First-principles data

- Ga3Se2S (space group P3m1), at 8 GPa: LDA calculated band gap 0.6 eV